First-principles data

Q: What does r2SCAN+rVV10 give for TaCl5/a-SiO2 with 4.1 surface Si-CH3 groups per nm² (coverage 0.69 × 10¹⁴ cm⁻², molecular state) (remark: not checked against measurements; one small patch, and a learned potential made the glass)?
A: The adsorption energy (negative if bound) is -0.55 eV.